Calculated properties

DFT (r2SCAN) run on Zr3Ni4Bi4 [I-42m] finished: effective mass of the electron polaron = 0.73 m₀
DFT (r2SCAN) run on HfTi2Ni4Sb4 [I-42m] finished: effective mass of the electron polaron = 1.3 m₀
r²SCAN+rVV10 and r²SCAN run on SnBS3 [P21/c] finished: effective mass of the electron polaron = 0.88 m₀
DFT (r2SCAN) run on Mg2InTaN4 [I-42m] finished: effective mass of the electron polaron = 0.92 m₀
r²SCAN+rVV10 and r²SCAN run on HIO3 [P212121] finished: effective mass of the electron polaron = 3.3 m₀, hole polaron effective mass = 6.8 m₀
DFT (r2SCAN) run on CoSbS [Pbca] finished: effective mass of the electron polaron = 2.2 m₀
DFT (r2SCAN) run on Y3BiO3 [C2/m] finished: effective mass of the electron polaron = 2.5 m₀, hole polaron effective mass = 0.43 m₀
r²SCAN+rVV10 and r²SCAN run on CsBaVS4 [Pnma] finished: effective mass of the electron polaron = 8.6 m₀